Simulation summary

Fe₃Pd₁₃ [Amm2, #38], neutral Pd vacancy (VPd) (site 5 of 7), Pd-rich environment, 32 atoms per supercell / r²SCAN / defect formation energy: 1.49 eV
CrPt₆Sb [P4/mmm, #123], neutral Pt vacancy (VPt) (next to 2 Cr, 8 Pt and 2 Sb), 32-atom host supercell, chemical potentials taken from the elemental phases / r²SCAN / defect formation energy: 0.68 eV
MgPtAl [Pnma, #62], neutral Mg vacancy (VMg), 24-atom host supercell, chemical potentials taken from the elemental phases / vdW-DF-cx (remark: doubtful: it includes the strain energy of another functional's geometry) / defect formation energy: 2.41 eV
Ru₂NiAl₂ [I4mm, #107], neutral Al on the Ru site (AlRu) (next to 8 Al, 1 Ni and 5 Ru), 25-atom host supercell, chemical potentials taken from the elemental phases / PET-OMat-S (machine-learned potential) / defect formation energy: 0.52 eV
Sr₂Pt₃InGe₄ [P4̄m2, #115], neutral Pt vacancy (VPt) (5-fold site), 30-atom host supercell, chemical potentials taken from the elemental phases / PET-OMAD-S (machine-learned potential) / defect formation energy: 2.15 eV
WSiC₂ [R3m, #160], neutral C vacancy (VC) (4-fold site), 28-atom host supercell, chemical potentials taken from the elemental phases / r²SCAN / defect formation energy: 0.23 eV
KLaGeSe₄ [P2₁, #4], neutral La vacancy (VLa), 28-atom host supercell, chemical potentials taken from the elemental phases / r2SCAN+SOC (remark: doubtful: it includes the strain energy of another functional's geometry) / defect formation energy: 8.30 eV
Sn₃GeO₅ [P2₁, #4], neutral O vacancy (VO) (site 2 of 5), 36-atom host supercell, chemical potentials taken from the elemental phases / HSE / defect formation energy: 3.31 eV
InGa5P5As [Cm], neutral P vacancy (site 1 of 5), 36-atom cell, from the pure elements / SevenNet-0 (machine-learned potential) / defect formation energy: 0.89 eV
Cd₅Zn₅S₈Se₂ [Cm, #8], neutral S vacancy (VS) (site 4 of 8), 40-atom host supercell, chemical potentials taken from the elemental phases / r²SCAN / defect formation energy: 2.89 eV
Zr2Ti6Si7Ge [Cm], neutral Ti vacancy (site 4 of 5), 32-atom cell, from the pure elements / SevenNet-l3i5 (machine-learned potential) / defect formation energy: 3.22 eV
Mg14MnGa [P-6m2], neutral Mn-on-Mg antisite (next to 12 Mg), 48-atom cell, from the pure elements / GGA-PBEsol / defect formation energy: 0.87 eV
Sr₂MgPoO₆ [C2/m, #12], neutral Sr vacancy (VSr), 30-atom host supercell, chemical potentials taken from the elemental phases / HSE (remark: doubtful: it includes the strain energy of another functional's geometry) / defect formation energy: 10.89 eV
NbW3S6Te2 [Cm], neutral S vacancy (site 4 of 6), 24-atom cell, from the pure elements / rVV10 / defect formation energy: 3.69 eV
Al4P2AsSb [Amm2], neutral P vacancy, 48-atom cell, from the pure elements / r²SCAN / defect formation energy: 4.02 eV
Zn2In3AlO8 [R-3m], neutral Al-on-In antisite, 28-atom cell, from the pure elements / MACE-MPA-0+D3(BJ) (machine-learned potential) / defect formation energy: -3.45 eV
Ba₂PdAu₃Zn₄ [P4̄m2, #115], neutral Au on the Zn site (AuZn) (site 3 of 3), 30-atom host supercell, chemical potentials taken from the elemental phases / GGA-PBEsol / defect formation energy: 0.03 eV
In3Al4P4Sb3 [R3m], neutral Al vacancy (site 2 of 4), 42-atom cell, from the pure elements / DFT-LDA (remark: doubtful: it includes the strain energy of another functional's geometry) / defect formation energy: 0.96 eV
InSb₂O₄Br [P4/mmm, #123], neutral Sb on the In site (SbIn), 32-atom host supercell, chemical potentials taken from the elemental phases / r²SCAN / defect formation energy: 2.48 eV
La₄InCl₅ [P1̄, #2], neutral native Cl interstitial (Clᵢ), 30-atom host supercell, chemical potentials taken from the elemental phases / r²SCAN / defect formation energy: -3.43 eV
InAlN2 [Pmn21], neutral In vacancy (site 2 of 2), 32-atom cell, from the pure elements / r2SCAN+D4 / defect formation energy: 6.42 eV
Ir₆CoNi [C2/m, #12], neutral Ir vacancy (VIr) (next to 3 Co, 8 Ir and 1 Ni), 32-atom host supercell, chemical potentials taken from the elemental phases / SevenNet-l3i5 (machine-learned potential) / defect formation energy: 1.71 eV
ScCoIn₅ [P4/mmm, #123], neutral Sc on the Co site (ScCo), 28-atom host supercell, chemical potentials taken from the elemental phases / MACE-MPA-0 (machine-learned potential) / defect formation energy: 0.60 eV
LaPt₃Sb [I4mm, #107], neutral native Sb interstitial (Sbᵢ), 25-atom host supercell, chemical potentials taken from the elemental phases / optPBE-vdW (remark: doubtful: it includes the strain energy of another functional's geometry) / defect formation energy: 1.90 eV
Y₂Ni₄CuAs₃ [P4̄m2, #115], neutral Ni on the As site (NiAs) (5-fold site), 30-atom host supercell, chemical potentials taken from the elemental phases / r2SCAN+rVV10 / defect formation energy: 2.90 eV
Ba2ZrMoO6 [I4/mmm], neutral Ba vacancy, 30-atom cell, from the pure elements / WC (remark: doubtful: it includes the strain energy of another functional's geometry) / defect formation energy: 4.56 eV
Ag₃Ni₃TeO₈ [C2/m, #12], neutral Ag vacancy (VAg) (site 2 of 2), 30-atom host supercell, chemical potentials taken from the elemental phases / HSE (remark: doubtful: it includes the strain energy of another functional's geometry) / defect formation energy: 0.28 eV
Ca₂SbAt [R3̄m, #166], neutral He in an interstitial position (Heᵢ), 28-atom host supercell, chemical potentials taken from the elemental phases / GGA-PBEsol / defect formation energy: 0.60 eV
Ti₅Ge₂Sb [I4/mcm, #140], neutral Sb on the Ge site (SbGe), 32-atom host supercell, chemical potentials taken from the elemental phases / PET-MAD-S 1.6 (machine-learned potential) / defect formation energy: 0.87 eV
AuAl₇ [Fm3̄m, #225], neutral Au vacancy (VAu), Au-rich environment, 64 atoms per supercell / HSE (remark: doubtful: it includes the strain energy of another functional's geometry) / defect formation energy: 1.41 eV
TiMo₃Te₈ [Pmm2, #25], neutral F in an interstitial position (Fᵢ), 24-atom host supercell, chemical potentials taken from the elemental phases / r2SCAN+rVV10 / defect formation energy: -2.24 eV
Sc3Pt4In [R-3m], neutral Sc-on-In antisite, 32-atom cell, from the pure elements / GGA-PBEsol / defect formation energy: -1.05 eV